According to r²SCAN+U, NiRhTaO6 (P42nm) (at 600 K) has a frequency at which the normalised accumulated lattice thermal conductivity reaches 50% of 62 cm^-1 and a frequency at which the normalised accumulated lattice thermal conductivity reaches 90% of 215 cm^-1.
According to DFT (r2SCAN), Mg2(SeO3)F2 (#62) (temp. 600 K) has a frequency at which the normalised accumulated lattice thermal conductivity reaches 50% of 72 cm^-1 and a frequency at which the normalised accumulated lattice thermal conductivity reaches 90% of 254 cm^-1.